First-principles data

reaction AlH(acac)* → Al(acac)* + H* on Ru(0001), acac: acetylacetonate by r²SCAN+rVV10//rev-vdW-DF2 (remark: the same calculation in rev-vdW-DF2 missed its lab check) -> intrinsic activation energy of the surface step, from the adsorbed reactant 0.10 eV
MoO2I2* dissociation to MoOI2* + O* at the (321) surface of molybdenum by optB88-vdW//rev-vdW-DF2 (remark: the same calculation in rev-vdW-DF2 missed its lab check; it probably has a faster way to split; further bonds break past the saddle) -> intrinsic activation energy of the surface step, from the adsorbed reactant 0.15 eV, E_TS relative to the gas-phase reactant -6.74 eV
AlCl3* dissociation to AlCl2* + Cl* at the (211) surface of rhodium by optB88-vdW//rev-vdW-DF2 (remark: the same calculation in rev-vdW-DF2 missed its lab check; it probably has a faster way to split) -> intrinsic activation energy of the surface step, from the adsorbed reactant 0.02 eV, E_TS relative to the gas-phase reactant -2.92 eV